According to PBEsol, Ga4PAs3 in R3m (remark: doubtful: it includes the strain energy of another functional's geometry) has a formation energy of -0.33 eV per atom.
At the revTPSS level, YSc4N5 in No. 71 (remark: doubtful: it includes the strain energy of another functional's geometry) shows a formation energy of -1.93 eV per atom.
At the rSCAN level, BaSrTiMnO6 in No. 47 (remark: doubtful: it includes the strain energy of another functional's geometry) shows a formation energy of -2.99 eV per atom.
According to PET-MAD-S 1.6 (machine-learned potential), W2MoGeSi5 in No. 8 has a formation energy of -0.28 eV per atom.
At the PBEsol level, Ag5CuSn6 in R-3 shows a formation energy of -0.01 eV per atom.
At the rSCAN level, 1T-TiSe2 (remark: doubtful: it includes the strain energy of another functional's geometry) shows a formation energy of -1.30 eV per atom.
According to PBE+D3(BJ), Mg2ZnCl6 in No. 12 has a formation energy of -1.75 eV per atom.
According to revPBE+D3(BJ), ordered Si0.5Sn0.5 in No. 44 (remark: doubtful: it includes the strain energy of another functional's geometry) has a formation energy of 0.19 eV per atom.
According to optB88-vdW, Ge2SiN4 in Pm (remark: doubtful: it includes the strain energy of another functional's geometry) has a formation energy of -0.49 eV per atom.
At the PBEsol level, 2H-Si0.5Ge0.5 (remark: doubtful: it includes the strain energy of another functional's geometry) shows a formation energy of 0.03 eV per atom.
At the r2SCAN+rVV10 level, ordered NiGe0.5Si0.5 in No. 26 (remark: doubtful: it includes the strain energy of another functional's geometry) shows a formation energy of -0.36 eV per atom.
According to PET-OMAD-S (machine-learned potential), B2Te5 in No. 87 has a formation energy of 0.24 eV per atom.